Computed values

Calculations on Cu2Al2Te3S in C2 (on the lattice of Cu2Ga2Te3S) with PET-OMat-S (machine-learned potential) yield a lowest optical phonon at the zone centre (negative if imaginary) of 56.64 cm⁻¹. Calculations on AlGd3O in P-4m2, no. 115 with PBEsol yield a calculated band gap of 0.00 eV.